When cubic Sc$_{3}$AlN$_{4}$ [Pm$\bar{3}$m] is calculated with DFT-r2SCAN, the mean atomic volume is 10.8 A^3/atom.
When tetragonal Cs$_{2}$Na$_{2}$STe [P4mm] is calculated with DFT-r2SCAN, the hole eff. mass (directional harmonic avg.) is 1.164 m_e.
We ran HSE03 on Pd2AgAl [P4/mmm] and found that its electronic DOS in a window of about ±0.2 eV centered on the Fermi energy is 0.254 states/eV per atom and its average band velocity magnitude at E$_{F}$ is 10.21 10⁵ m/s.
We ran DFT-PBEsol on monoclinic In$_{2}$S$_{2}$Se [Cc] and found that its mean atomic volume is 27.0 A^3/atom.
When tetragonal TiGe [P4/mmm] is calculated with DFT (LDA), the lowest optical phonon frequency at Γ (imaginary shown as negative) is 154.8 cm-1.
When orthorhombic Ba$_{2}$SrCaSe$_{4}$ [Cmmm] is calculated with DFT (LDA), the bulk modulus is 48 GPa.
When orthorhombic Cd$_{2}$TiSe$_{2}$S$_{2}$ [Fmm2] (lattice fixed to that of Cd$_{2}$SnSe$_{2}$S$_{2}$) is calculated with DFT-r2SCAN, the ⟨d$_{NN}$⟩ is 2.394 Å and the mean distance between the titanium site and the 4 closest atoms is 2.339 Å.
When cubic AgCdIrH$_{6}$ [F$\bar{4}$3m] is calculated with vdW-DF2 (remark: without LO-TO splitting), the top zone-centre optical mode is 2019 cm-1.
We ran rigid-ion Morse (force field) on LiNbO3-type zinc metatitanate [R3c] (-1.5% [0001] uniaxial strain) and found that its mean atomic volume is 10.0 A^3/atom.
When LuNi4Au [F-43m] is calculated with PET-OMat-S (machine-learned potential), the heat of formation is -0.42 eV atom⁻¹.
When orthorhombic CoB (cobalt monoboride) [Pnma] is calculated with DFT-HSE06 (remark: without LO-TO splitting), the top zone-centre optical mode is 729 cm-1.
We ran PBEsol+D3(BJ) on orthorhombic In$_{5}$As$_{3}$S$_{2}$O [Pmm2] (remark: doubtful: it includes the strain energy of another functional's geometry) and found that its E$_{mix}$ (ref. In$_{5}$As$_{3}$S$_{3}$ and In$_{5}$As$_{3}$O$_{3}$, both Pmm2) is -1.949 meV/atom.
When cubic CaTiF$_{6}$ (calcium hexafluorotitanate) [Fm$\bar{3}$m] (+2% uniaxial deformation along [110], cell otherwise fixed) is calculated with DFT (LDA), the calculated E$_{gap}$ is 4.82 eV.
When tetragonal CuNiZn$_{2}$ [P4/mmm] is calculated with DFT-r2SCAN, the lowest optical phonon frequency at Γ (imaginary shown as negative) is 135.1 cm-1, the ab-plane electron-phonon resistivity at 300 K is 6.021 μΩ·cm, the phonon-limited electrical resistivity ρ$_{c}$ at 300 K is 5.374 μΩ·cm, the λ$_{e}$-ph is 0.250 and the electron mean free path λ (300 K) is 13.28 nm.
When orthorhombic Hg$_{3}$S$_{2}$Se [Immm] is calculated with DFT-PBEsol, the electronic DOS in a window of about ±0.2 eV centered on the Fermi energy is 0.449 states/eV per atom, the Hill-averaged shear modulus G$_{H}$ is 22.36 GPa, the modulus of elasticity (Hill average) is 61.20 GPa, the Poisson's ratio ν$_{H}$ in the Hill approximation is 0.369, the polycrystalline longitudinal sound velocity is 3.318 km/s and the polycrystalline shear wave velocity is 1.513 km/s.
We ran HSE06+D3(BJ) on ZrTe [P4/nmm] (-1.2% biaxial strain in the (001) plane) and found that its energy relative to the unstrained structure is 5.165 meV/atom and its ⟨σ$_{∥}$⟩ (tension positive) is -2.952 GPa.
When tetragonal B$_{2}$AsN [P$\bar{4}$m2] is calculated with DFT-r2SCAN, the mean atomic volume is 9.5 A^3/atom.
When monoclinic Sr$_{2}$ZnO$_{2}$Br$_{2}$ [C2/m] is calculated with DFT-r2SCAN, the static relative permittivity is 10.8.
We ran DFT-PBEsol on thortveitite-type indium germanate [C2/m] and found that its lowest optical phonon frequency at Γ (imaginary shown as negative) is -65.84 cm-1, its mean electronic dielectric constant ε$_{∞}$ is 3.996 and its isotropically averaged refractive index n(λ → ∞) is 1.999.
We ran SevenNet-0 (machine-learned potential) on tetragonal Au$_{2}$HgGeTe$_{4}$ [I$\bar{4}$2m] and found that its elastic constant C$_{44}$ is 7.52 GPa, its Poisson's ratio ν$_{H}$ in the Hill approximation is 0.430, its polycrystalline longitudinal sound velocity is 2.675 km/s, its polycrystalline shear wave velocity is 0.935 km/s and its θ$_{D}$ from elastic constants is 98.77 K.
We ran DFT-r2SCAN on cubic CoPtGe [F$\bar{4}$3m] (lattice fixed to that of RhPtGe) (remark: doubtful) and found that its magnetic moment per atom is 0.35 μ_B/atom.
We ran SCAN+rVV10 on Ga3AlSbAs3 [Amm2] (remark: doubtful: it includes the strain energy of another functional's geometry) and found that its heat of formation is -0.33 eV atom⁻¹.
We ran DFT-r2SCAN on cubic GeO (germanium(II) oxide) [P2$_{1}$3] and found that its D$_{calc}$ is 5.109 g/cm³, its ⟨d$_{NN}$⟩ is 1.968 Å, its lattice parameter along the a axis is 4.866 Å and its mean distance between the germanium site and the 3 closest atoms is 1.968 Å.
When Al4TeS3 [Cm] is calculated with HSE06+D3(BJ) (remark: doubtful), the hole eff. mass (directional harmonic avg.) is 0.397 m_e.